Calculated properties

Formula, System, Theory, Remark, Result
CH2NH(ad) → CH2N(ad) + H(ad) on β-Mo2N(001) (Mo/N-terminated), -, harmonic transition-state theory on rev-vdW-DF2, this method missed its lab check on barriers, "log10 of the forward rate constant in s⁻¹ (200 °C) 2.0; log10 of the forward rate constant in s⁻¹ (300 °C) 4.0; log10 of the forward rate constant in s⁻¹ (400 °C) 5.5; log10 of the backward rate constant in s⁻¹ (300 °C, per site at unit coverages) 2.3; log10 of the reaction probability per collision from the gas (300 °C) 0.0"
aqueous cleavage of the B-N bond of B(OH)2-NHB(NH2)2 (a cluster model of boron nitride) by HF, "associative attack at 1 molar etchant, with 3 more water molecules included explicitly", DLPNO-CCSD(T)/CBS//B3LYP-D4 plus ωB97M-V/SMD solvation, this method missed its lab check; the change with temperature is unreliable, "log10 of the Eyring rate per bond in s⁻¹ (80 °C, 1 mol/L of etchant) 1.1"